First-principles data

Task: estimate the PET-OMat-S (machine-learned potential) result for a neutral Ag-on-Y antisite (site 2 of 2) in Y$_{3}$Pd$_{12}$Ag [P4/mmm] (supercell size: 32 atoms, reference: pure elements).
Answer: formation energy E$_{f}$ 3.40 eV